When a neutral O interstitial defect in Sr8BiSb5 in #82 (vs. pure elements, 28 atoms/cell) is calculated with optB88-vdW (remark: doubtful: it includes the strain energy of another functional's geometry), the formation energy is -3.06 eV.

When a neutral Rh vacancy in Ba8Rh3Ag in #166 (vs. pure elements, 24 atoms/cell) is calculated with r2SCAN, the formation energy is 0.32 eV.